SevenNet-0 (machine-learned potential) run on As2Os2O7 (space group Fd-3m) finished: lowest zone-center optical phonon frequency (negative if imaginary) = -285.7 cm-1
optB88-vdW run on PdPtSi2 (palladium platinum silicide) (space group P2_1/m), lattice fixed to that of PdNiSi2 finished: computed bandgap energy = 0.0 eV